When V3HfS3Se5 (space group Pm) (same cell size and shape as HfPt3S3Se5) is calculated with DFT-LDA, the total magnetic moment per atom is 0.27 Bohr magnetons per atom.
When NiCo2Ba6Ge3 (space group Cm) is calculated with DFT (PBEsol), the total magnetic moment per atom is 0.13 Bohr magnetons per atom.
When MgMnCo4Au2N2 (space group I4/mmm) is calculated with HSE06 hybrid DFT, the total magnetic moment per atom is 1.09 Bohr magnetons per atom.
We ran TASK on Cu5Co (space group P4/mmm) (+0.75% uniaxial deformation along [001]) and found that its total magnetic moment per atom is 0.32 Bohr magnetons per atom.
We ran MVS on Sn2RuMgO6 (space group C2/m) and found that its total magnetic moment per atom is 0.06 Bohr magnetons per atom.
We ran optB88-vdW on ReCaF6 (space group R-3m) (same cell size and shape as SrReF6) and found that its total magnetic moment per atom is 0.38 Bohr magnetons per atom.
We ran r2SCAN meta-GGA on Pt6MoTi (space group P4/mmm) and found that its total magnetic moment per atom is 0.28 Bohr magnetons per atom.
When Pd5Mn (space group P-62m) is calculated with r2SCAN meta-GGA (remark: not the ground state), the total magnetic moment per atom is 0.93 Bohr magnetons per atom.